Computed values

At the DFT (PBE) level, trirutile cobalt(II) tantalate shows a D_calc of 8.16 g/cc, an energy above the convex hull of competing phases of 44 meV/atom and a cohesion energy of 6.81 eV per atom. According to DFT (r2SCAN), post-perovskite CaPtO3 has a D_calc of 8.24 g/cc, an energy above the convex hull of competing phases of -15 meV/atom and a cohesion energy of 5.03 eV per atom.